{"compound": "pristine copper (100) substrate", "system": "C atom (bonded to 2 H and C, and to Cu of the surface; one of 2 alike) of intact adsorbed C2H4, coverage 0.99 per nm²", "method": "r2SCAN ΔSCF on r2SCAN+rVV10 geometries", "core-level C 1s binding energy (from the Fermi level, calibrated to one measured line) [eV]": 284.08}